Calculated properties

According to DFT-r2SCAN, Ga2In5Mg2 (P-1) has a magnitude of e²qQ/h at the Ga site of 13.0 MHz and a highest nuclear quadrupole resonance frequency of gallium of 6.85 MHz.

At the r2SCAN+rVV10 level, BBaNaSe3 (C2/m) shows a magnitude of e²qQ/h at the B site of 2.19 MHz and a highest nuclear quadrupole resonance frequency of boron of 1.10 MHz.

According to DFT-r2SCAN, As2Ni2SrY (P-3m1) has a magnitude of e²qQ/h at the As site of 17.5 MHz and a highest nuclear quadrupole resonance frequency of arsenic of 8.76 MHz.

At the DFT-r2SCAN level, AlC2InNb4 (P-6m2) shows a magnitude of e²qQ/h at the Al site of 15.0 MHz, a highest nuclear quadrupole resonance frequency of aluminum of 4.50 MHz, a principal EFG component V_zz at the C site of 0.11 ×10²¹ V/m² and a (V_xx − V_yy)/V_zz at the C site of 0.00.

According to DFT-r2SCAN, HfMnAs (Pnma) has a magnitude of e²qQ/h at the Mn site of 17.9 MHz, a highest nuclear quadrupole resonance frequency of manganese of 5.01 MHz, a principal EFG component V_zz at the As site of -3.63 ×10²¹ V/m², a (V_xx − V_yy)/V_zz at the As site of 0.96, a magnitude of e²qQ/h at the As site of 27.3 MHz and a highest nuclear quadrupole resonance frequency of arsenic of 15.6 MHz.

At the DFT-r2SCAN level, Pt4Sb4Ti2Zr (I-42m) shows a magnitude of e²qQ/h at the Ti site of 4.77 MHz and a highest nuclear quadrupole resonance frequency of titanium of 1.02 MHz.

At the DFT-r2SCAN level, Ga2Ge2In (I4/mmm) shows a magnitude of e²qQ/h at the Ga site of 4.44 MHz, a highest nuclear quadrupole resonance frequency of gallium of 2.22 MHz, a principal EFG component V_zz at the Ge site of -1.22 ×10²¹ V/m², a (V_xx − V_yy)/V_zz at the Ge site of 0.00, a magnitude of e²qQ/h at the Ge site of 5.79 MHz and a highest nuclear quadrupole resonance frequency of germanium of 0.964 MHz.

According to r2SCAN+rVV10, As2BaZn (I4/mmm) has a magnitude of e²qQ/h at the Zn site of 2.70 MHz and a highest nuclear quadrupole resonance frequency of zinc of 0.809 MHz.